| compound | symmetry | functional | remark | energy of formation [eV per atom] |
|---|---|---|---|---|
| Ba2Ca4AlPb | P-1 | r2SCAN+rVV10 | doubtful: it includes the strain energy of another functional's geometry | -0.3 |
| Ba2HfOS3 | Immm, orthorhombic | r2SCAN+D3(BJ) | - | -2.7 |